Calculated properties

PdFe₇ in R3̄m by EAM (force field) -> isotropic shear modulus μ (Hill approximation) 75.40 GPa, isotropic Young's modulus in the Voigt–Reuss–Hill (VRH) scheme 198.1 GPa, C11 301.5 GPa, C12 125.6 GPa, C13 103.2 GPa, C33 324.7 GPa
BiIn₂LaTeS₃ in Pm by r2SCAN -> cell volume per atom 30 Å3/atom
ordered Na₁.₅Li₀.₅SrO₂ in Cm, (100) in-plane biaxial strain of +1% by r2SCAN+D3(BJ)-ATM -> calculated bandgap energy 3.5 eV
V4NiPd in Cmmm, -3% biaxial strain in the (001) plane by HSE06 -> calculated bandgap energy 0.0 eV
Ga₂Cd₆N in Fm3̄m, cell parameters taken from Mg₆Ga₂N by r2SCAN -> electronic density of states near the Fermi level (within about 0.2 eV) 0.320 states/eV per atom
Li4SSe in P4/mmm by PET-MAD-S 1.6 (machine-learned potential) -> C44 32.72 GPa, Poisson's ratio νH in the Hill approximation 0.167, polycrystalline longitudinal sound velocity 5.860 km s⁻¹, transverse wave speed cT in a polycrystalline solid 3.705 km s⁻¹, elastic-constant Debye temperature TD 476.0 K
CuPd₂Mg₆ in P3̄m1 by TM -> calculated bandgap energy 0.0 eV
Ir₂Hf in Cmmm by PBEsol -> cell volume per atom 16 Å3/atom
ZnAg₂Ba in R3̄m by PBEsol -> resistivity ρ at 300 K 20 μΩ cm
H₄SnNCl₃ in R3, under 4.5 GPa by HSE06+D3 -> cell volume per atom 16 Å3/atom
CsO₂Cl in Cmcm by r2SCAN+D4 -> lowest ω_opt(Γ) (< 0 if imaginary) 25.71 cm⁻¹, mean electronic dielectric constant ε∞ 2.541, long-wavelength refractive index n∞ averaged over polarisation directions 1.594
Al₂Sr₃As₄ in C2/c, (100) in-plane biaxial strain of +1.5% by r2SCAN -> a 13.41 angstrom, lattice constant b 10.63 angstrom, c lattice constant 6.955 angstrom, ρ 4.130 g/cc, avg. NN distance rNN 2.694 angstrom, minimum first-shell distance around As 2.479 angstrom [experiment: unstrained Al2Sr3As4 (monoclinic, C2/c): density 4.259 g/cm³ (200 K, from X-ray cell)]
BiLuO₃ in R3̄, under 6 GPa by HSE06 -> calculated bandgap energy 3.6 eV
Nb4W3Mo2 in P-3m1 by HSE06 -> cell volume per atom 16 Å3/atom
TiZr₃O in Pm3̄m by SevenNet-l3i5 (machine-learned potential) (remark: without LO-TO splitting) -> highest-frequency Γ mode without LO–TO splitting 276 cm⁻¹
In5As2Sb3 in R3m, +1.5% biaxial strain in the (11-20) plane by r2SCAN -> perpendicular strain ε⊥ along the (112̄0) normal -1.015 %
SrMg3SnN4 in Cm by DD-r2SCANH -> calculated min. direct gap 2.544 eV
ScInAlN3 in P3m1 by PBEsol -> static εr 34
Cu5In in R32 by LDA (remark: doubtful: it includes the strain energy of another functional's geometry) -> ΔHf 0.0 eV per atom
barium titanate in Amm2, [100]–[001] shear strain: +1.12% by rigid-ion Morse (force field) (remark: doubtful) -> strain energy 0.655 meV atom⁻¹, τ 1.462 GPa
MnSr₂O₂Cl₂ in I4/mmm, +0.8% axial strain in the [001] direction by r2SCAN -> maximum local spin moment 4.231 μ_B, strain energy 0.271 meV atom⁻¹, uniaxial stress σ (positive in tension) 0.549 GPa
NiFeP in P6̄2m by MS0 -> magnetization M 0.6 μ_B/atom
Ti₂ZrS₅Se in P3m1 by LDA -> ΔHf -1.5 eV per atom
YAlSbAsO8 in I-4m2 by HSE06+BSE -> EB of the lowest-lying direct exciton 0.663 eV, BSE refractive index at 589 nm 2.044